Computed values

rev-vdW-DF2 run on bare α-Al2O3(1-102), ordered monolayer of the amine C6H7N (R-NH2 → RNH2*, R = phenyl), 4.11 molecules per nm², 2 per cell (remark: not checked against measurements) finished: SAM formation energy per molecule vs the unfunctionalized surface and gas-phase precursor (negative if exothermic) = -1.84 eV, area-normalized reaction energy with respect to the uncoated substrate and the vapor (negative values favorable) = -7.5 eV/nm²